Calculated properties

| compound | space group | method | remark | E_f [eV atom⁻¹] |
|---|---|---|---|---|
| tetragonal Ti₂Co₂Cu | No. 127 | r2SCAN+rVV10 | - | -0.15 |
| monoclinic Mg₂Cd₂SeTe₃ | No. 6 | WC | doubtful: it includes the strain energy of another functional's geometry | -0.65 |